Computed values

When Li$_7$Sn$_2$ (Cmmm, no. 65) (r²SCAN geometry, c < a < b setting) is calculated with LAK, the ballistic conductance per unit area across the (001) plane is 0.218 ×10¹⁵ S/m², the ballistic conductance per unit area across the (100) plane is 0.147 ×10¹⁵ S/m², the ballistic conductance per unit area across the (010) plane is 0.0810 ×10¹⁵ S/m², the ballistic conductance per unit area across the (110) plane is 0.131 ×10¹⁵ S/m², the ballistic conductance per unit area across the (101) plane is 0.214 ×10¹⁵ S/m² and the ballistic conductance per unit area across the (011) plane is 0.213 ×10¹⁵ S/m².
We ran PBEsol on HfMoGe (Pnma, no. 62) (r2SCAN-optimized geometry with lattice parameters b < a < c) and found that its ballistic conductance per unit area across the (001) plane is 0.372 ×10¹⁵ S/m², its ballistic conductance per unit area across the (100) plane is 0.367 ×10¹⁵ S/m², its ballistic conductance per unit area across the (010) plane is 0.313 ×10¹⁵ S/m², its ballistic conductance per unit area across the (110) plane is 0.331 ×10¹⁵ S/m², its ballistic conductance per unit area across the (101) plane is 0.362 ×10¹⁵ S/m² and its ballistic conductance per unit area across the (011) plane is 0.318 ×10¹⁵ S/m².
We ran r2SCAN on tetragonal Nb$_4$N$_3$ (DFT-r2SCAN optimised crystal structure) and found that its ballistic conductance per unit area across the (001) plane is 0.561 ×10¹⁵ S/m², its ballistic conductance per unit area across the (100) plane is 0.756 ×10¹⁵ S/m², its ballistic conductance per unit area across the (110) plane is 0.717 ×10¹⁵ S/m², its ballistic conductance per unit area across the (101) plane is 0.752 ×10¹⁵ S/m² and its ballistic conductance per unit area across the (111) plane is 0.728 ×10¹⁵ S/m².
When PdHg (P2$_1$3, no. 198) (DFT-r2SCAN optimised crystal structure) is calculated with r²SCAN + SOC, the ballistic conductance per unit area across the (001) plane is 0.535 ×10¹⁵ S/m², the ballistic conductance per unit area across the (110) plane is 0.540 ×10¹⁵ S/m² and the ballistic conductance per unit area across the (111) plane is 0.545 ×10¹⁵ S/m².
When ScOsB$_2$ (Pnma, no. 62) (r2SCAN-optimized geometry with lattice parameters b < a < c) is calculated with LAK, the ballistic conductance per unit area across the (111) plane is 0.235 ×10¹⁵ S/m².
When CaCu$_2$Si$_2$ (I4/mmm, no. 139) is calculated with HSE06 (remark: not checked against measurements), the ballistic conductance per unit area across the (001) plane is 0.672 ×10¹⁵ S/m², the ballistic conductance per unit area across the (100) plane is 0.559 ×10¹⁵ S/m², the ballistic conductance per unit area across the (110) plane is 0.554 ×10¹⁵ S/m², the ballistic conductance per unit area across the (101) plane is 0.586 ×10¹⁵ S/m², the ballistic conductance per unit area across the (111) plane is 0.568 ×10¹⁵ S/m² and the orientation-averaged ballistic conductance per unit area is 0.605 ×10¹⁵ S/m².
When FeB-type titanium monosilicide is calculated with HSE06 (remark: not checked against measurements), the ballistic conductance per unit area across the (001) plane is 0.205 ×10¹⁵ S/m², the ballistic conductance per unit area across the (100) plane is 0.209 ×10¹⁵ S/m², the ballistic conductance per unit area across the (010) plane is 0.224 ×10¹⁵ S/m², the ballistic conductance per unit area across the (110) plane is 0.219 ×10¹⁵ S/m², the ballistic conductance per unit area across the (101) plane is 0.213 ×10¹⁵ S/m² and the ballistic conductance per unit area across the (011) plane is 0.223 ×10¹⁵ S/m².
When Nb$_5$Ge$_3$B (P6$_3$/mcm, no. 193) (DFT-r2SCAN optimised crystal structure) is calculated with r²SCAN + SOC, the ballistic conductance per unit area across the (0001) plane is 0.512 ×10¹⁵ S/m², the ballistic conductance per unit area across the (10$\bar{1}$0) plane is 0.418 ×10¹⁵ S/m², the ballistic conductance per unit area across the (11$\bar{2}$0) plane is 0.420 ×10¹⁵ S/m² and the ballistic conductance per unit area across the (10$\bar{1}$1) plane is 0.468 ×10¹⁵ S/m².
When Al$_5$Mo (R$\bar{3}$c, no. 167) (DFT-r2SCAN optimised crystal structure) is calculated with LAK, the ballistic conductance per unit area across the (0001) plane is 0.374 ×10¹⁵ S/m², the ballistic conductance per unit area across the (10$\bar{1}$0) plane is 0.345 ×10¹⁵ S/m², the ballistic conductance per unit area across the (11$\bar{2}$0) plane is 0.341 ×10¹⁵ S/m² and the ballistic conductance per unit area across the (10$\bar{1}$1) plane is 0.346 ×10¹⁵ S/m².
We ran r2SCAN on B2 LuCd (DFT-r2SCAN optimised crystal structure) and found that its ballistic conductance per unit area across the (001) plane is 0.553 ×10¹⁵ S/m², its ballistic conductance per unit area across the (110) plane is 0.637 ×10¹⁵ S/m² and its ballistic conductance per unit area across the (111) plane is 0.663 ×10¹⁵ S/m².
We ran r2SCAN on HfCo$_2$Si$_2$ (I4/mmm, no. 139) (remark: not checked against measurements) and found that its ballistic conductance per unit area across the (001) plane is 0.748 ×10¹⁵ S/m², its ballistic conductance per unit area across the (100) plane is 0.500 ×10¹⁵ S/m², its ballistic conductance per unit area across the (110) plane is 0.479 ×10¹⁵ S/m², its ballistic conductance per unit area across the (101) plane is 0.534 ×10¹⁵ S/m², its ballistic conductance per unit area across the (111) plane is 0.508 ×10¹⁵ S/m² and its orientation-averaged ballistic conductance per unit area is 0.588 ×10¹⁵ S/m².
When Nb2CS2 (R-3m) (r2SCAN structure) is calculated with r²SCAN + SOC (remark: without dispersion, so weakly bound layers or chains may lie too far apart), the ballistic conductance per unit area across the (0001) plane is 0.122 ×10¹⁵ S/m², the ballistic conductance per unit area across the (10$\bar{1}$0) plane is 0.480 ×10¹⁵ S/m², the ballistic conductance per unit area across the (11$\bar{2}$0) plane is 0.485 ×10¹⁵ S/m² and the ballistic conductance per unit area across the (10$\bar{1}$1) plane is 0.479 ×10¹⁵ S/m².
We ran r²SCAN + SOC on Mg$_3$Au (P$\bar{3}$c1, no. 165) (DFT-r2SCAN optimised crystal structure) and found that its ballistic conductance per unit area across the (0001) plane is 0.369 ×10¹⁵ S/m², its ballistic conductance per unit area across the (10$\bar{1}$0) plane is 0.428 ×10¹⁵ S/m², its ballistic conductance per unit area across the (11$\bar{2}$0) plane is 0.436 ×10¹⁵ S/m² and its ballistic conductance per unit area across the (10$\bar{1}$1) plane is 0.417 ×10¹⁵ S/m².
We ran r2SCAN on YAu$_3$ (Pmmn, no. 59) (r²SCAN meta-GGA geometry, axes labelled b, c, a from longest to shortest) and found that its ballistic conductance per unit area across the (001) plane is 0.378 ×10¹⁵ S/m², its ballistic conductance per unit area across the (100) plane is 0.440 ×10¹⁵ S/m², its ballistic conductance per unit area across the (010) plane is 0.492 ×10¹⁵ S/m², its ballistic conductance per unit area across the (110) plane is 0.462 ×10¹⁵ S/m², its ballistic conductance per unit area across the (101) plane is 0.431 ×10¹⁵ S/m² and its ballistic conductance per unit area across the (011) plane is 0.450 ×10¹⁵ S/m².
We ran HSE06 on Hf3Nb2Ga3 (P63/mcm) (r2SCAN structure) and found that its ballistic conductance per unit area across the (0001) plane is 0.237 ×10¹⁵ S/m², its ballistic conductance per unit area across the (10$\bar{1}$0) plane is 0.205 ×10¹⁵ S/m², its ballistic conductance per unit area across the (11$\bar{2}$0) plane is 0.208 ×10¹⁵ S/m² and its ballistic conductance per unit area across the (10$\bar{1}$1) plane is 0.249 ×10¹⁵ S/m².
When La2Cu2In (P4/mbm) (r2SCAN structure) is calculated with r²SCAN + SOC, the ballistic conductance per unit area across the (001) plane is 0.462 ×10¹⁵ S/m², the ballistic conductance per unit area across the (100) plane is 0.353 ×10¹⁵ S/m², the ballistic conductance per unit area across the (110) plane is 0.344 ×10¹⁵ S/m², the ballistic conductance per unit area across the (101) plane is 0.461 ×10¹⁵ S/m² and the ballistic conductance per unit area across the (111) plane is 0.455 ×10¹⁵ S/m².
We ran r²SCAN + SOC on LaMgGa (P$\bar{6}$2m, no. 189) (DFT-r2SCAN optimised crystal structure) and found that its ballistic conductance per unit area across the (0001) plane is 0.0671 ×10¹⁵ S/m², its ballistic conductance per unit area across the (10$\bar{1}$0) plane is 0.0422 ×10¹⁵ S/m², its ballistic conductance per unit area across the (11$\bar{2}$0) plane is 0.0422 ×10¹⁵ S/m² and its ballistic conductance per unit area across the (10$\bar{1}$1) plane is 0.0637 ×10¹⁵ S/m².
When Y$_3$Zn$_{11}$ (Immm, no. 71) (structure optimized with r2SCAN, axes chosen so that c > b > a) is calculated with PBEsol, the ballistic conductance per unit area across the (111) plane is 0.549 ×10¹⁵ S/m².
We ran HSE06 on Ca2Pd3Ge (R-3m) (r2SCAN structure) and found that its ballistic conductance per unit area across the (0001) plane is 0.350 ×10¹⁵ S/m², its ballistic conductance per unit area across the (10$\bar{1}$0) plane is 0.238 ×10¹⁵ S/m², its ballistic conductance per unit area across the (11$\bar{2}$0) plane is 0.239 ×10¹⁵ S/m² and its ballistic conductance per unit area across the (10$\bar{1}$1) plane is 0.252 ×10¹⁵ S/m².
We ran r2SCAN on SrPb (Cmcm) (r2SCAN structure, axes c < a < b) and found that its ballistic conductance per unit area across the (001) plane is 0.242 ×10¹⁵ S/m², its ballistic conductance per unit area across the (100) plane is 0.199 ×10¹⁵ S/m², its ballistic conductance per unit area across the (010) plane is 0.140 ×10¹⁵ S/m², its ballistic conductance per unit area across the (110) plane is 0.199 ×10¹⁵ S/m², its ballistic conductance per unit area across the (101) plane is 0.234 ×10¹⁵ S/m² and its ballistic conductance per unit area across the (011) plane is 0.231 ×10¹⁵ S/m².
We ran r²SCAN + SOC on cubic Laves phase LuIr$_2$ (DFT-r2SCAN optimised crystal structure) and found that its ballistic conductance per unit area across the (001) plane is 0.304 ×10¹⁵ S/m², its ballistic conductance per unit area across the (110) plane is 0.296 ×10¹⁵ S/m² and its ballistic conductance per unit area across the (111) plane is 0.297 ×10¹⁵ S/m².
We ran HSE06 on anti-post-perovskite V$_3$PN (remark: not checked against measurements; this method has a lower state, which isn't used) and found that its ballistic conductance per unit area across the (001) plane is 0.520 ×10¹⁵ S/m², its ballistic conductance per unit area across the (100) plane is 0.644 ×10¹⁵ S/m², its ballistic conductance per unit area across the (010) plane is 0.429 ×10¹⁵ S/m², its ballistic conductance per unit area across the (110) plane is 0.622 ×10¹⁵ S/m², its ballistic conductance per unit area across the (101) plane is 0.620 ×10¹⁵ S/m² and its ballistic conductance per unit area across the (011) plane is 0.499 ×10¹⁵ S/m².
When La$_2$Au (Pnma, no. 62) (r2SCAN-optimized geometry with lattice parameters b < a < c) is calculated with PBEsol, the ballistic conductance per unit area across the (111) plane is 0.392 ×10¹⁵ S/m².
We ran PBEsol on LiPt$_7$ (Fm$\bar{3}$m, no. 225) (DFT-r2SCAN optimised crystal structure) and found that its ballistic conductance per unit area across the (001) plane is 1.42 ×10¹⁵ S/m², its ballistic conductance per unit area across the (110) plane is 1.42 ×10¹⁵ S/m² and its ballistic conductance per unit area across the (111) plane is 1.34 ×10¹⁵ S/m².
When BaNi$_{12}$B$_6$ (R$\bar{3}$m, no. 166) (DFT-r2SCAN optimised crystal structure) is calculated with PBEsol, the ballistic conductance per unit area across the (0001) plane is 0.447 ×10¹⁵ S/m², the ballistic conductance per unit area across the (10$\bar{1}$0) plane is 0.496 ×10¹⁵ S/m², the ballistic conductance per unit area across the (11$\bar{2}$0) plane is 0.486 ×10¹⁵ S/m² and the ballistic conductance per unit area across the (10$\bar{1}$1) plane is 0.464 ×10¹⁵ S/m².
We ran r2SCAN on NbPt$_3$ (Pmmn, no. 59) (r²SCAN meta-GGA geometry, axes labelled b, c, a from longest to shortest) and found that its ballistic conductance per unit area across the (001) plane is 0.321 ×10¹⁵ S/m², its ballistic conductance per unit area across the (100) plane is 0.554 ×10¹⁵ S/m², its ballistic conductance per unit area across the (010) plane is 0.574 ×10¹⁵ S/m², its ballistic conductance per unit area across the (110) plane is 0.561 ×10¹⁵ S/m², its ballistic conductance per unit area across the (101) plane is 0.479 ×10¹⁵ S/m² and its ballistic conductance per unit area across the (011) plane is 0.469 ×10¹⁵ S/m².
We ran r²SCAN + SOC on zirconium digermanide (ZrGe$_2$) (Cmcm, no. 63) (r²SCAN geometry, c < a < b setting) and found that its ballistic conductance per unit area across the (111) plane is 0.333 ×10¹⁵ S/m².
We ran PBEsol on ScCo2Si2 (I4/mmm) (remark: not checked against measurements) and found that its ballistic conductance per unit area across the (001) plane is 0.654 ×10¹⁵ S/m², its ballistic conductance per unit area across the (100) plane is 0.478 ×10¹⁵ S/m², its ballistic conductance per unit area across the (110) plane is 0.461 ×10¹⁵ S/m², its ballistic conductance per unit area across the (101) plane is 0.504 ×10¹⁵ S/m², its ballistic conductance per unit area across the (111) plane is 0.487 ×10¹⁵ S/m² and its orientation-averaged ballistic conductance per unit area is 0.541 ×10¹⁵ S/m².
When LaIn$_3$ (Pm$\bar{3}$m, no. 221) (DFT-r2SCAN optimised crystal structure) is calculated with r²SCAN + SOC, the ballistic conductance per unit area across the (001) plane is 0.592 ×10¹⁵ S/m², the ballistic conductance per unit area across the (110) plane is 0.596 ×10¹⁵ S/m² and the ballistic conductance per unit area across the (111) plane is 0.583 ×10¹⁵ S/m².
We ran PBEsol on TiOsSi (Ima2) (r2SCAN structure, axes c < a < b) and found that its ballistic conductance per unit area across the (001) plane is 0.146 ×10¹⁵ S/m², its ballistic conductance per unit area across the (100) plane is 0.289 ×10¹⁵ S/m², its ballistic conductance per unit area across the (010) plane is 0.135 ×10¹⁵ S/m², its ballistic conductance per unit area across the (110) plane is 0.268 ×10¹⁵ S/m², its ballistic conductance per unit area across the (101) plane is 0.230 ×10¹⁵ S/m² and its ballistic conductance per unit area across the (011) plane is 0.153 ×10¹⁵ S/m².
When LaCu$_2$Sn$_2$ (P4/nmm, no. 129) (DFT-r2SCAN optimised crystal structure) is calculated with LAK, the ballistic conductance per unit area across the (001) plane is 0.332 ×10¹⁵ S/m², the ballistic conductance per unit area across the (100) plane is 0.478 ×10¹⁵ S/m², the ballistic conductance per unit area across the (110) plane is 0.459 ×10¹⁵ S/m², the ballistic conductance per unit area across the (101) plane is 0.466 ×10¹⁵ S/m² and the ballistic conductance per unit area across the (111) plane is 0.452 ×10¹⁵ S/m².
When CaCd$_2$ (Imma, no. 74) (structure optimized with r2SCAN, axes chosen so that c > b > a) is calculated with r2SCAN, the ballistic conductance per unit area across the (001) plane is 0.498 ×10¹⁵ S/m², the ballistic conductance per unit area across the (100) plane is 0.476 ×10¹⁵ S/m², the ballistic conductance per unit area across the (010) plane is 0.516 ×10¹⁵ S/m², the ballistic conductance per unit area across the (110) plane is 0.496 ×10¹⁵ S/m², the ballistic conductance per unit area across the (101) plane is 0.499 ×10¹⁵ S/m² and the ballistic conductance per unit area across the (011) plane is 0.518 ×10¹⁵ S/m².